DFT results

Q: What does hybrid DFT (HSE06) give for Ni7PtSn8 (P-3m1) (remark: doubtful: it includes the strain energy of another functional's geometry)?
A: The enthalpy of mixing ΔH_mix from the P63/mmc end members PtSn and NiSn is -1.490 meV per atom.

Q: What does BEEF-vdW give for NiPt7Sn8 (P-3m1) (remark: doubtful: it includes the strain energy of another functional's geometry)?
A: The enthalpy of mixing ΔH_mix from the P63/mmc end members PtSn and NiSn is 0.761 meV per atom.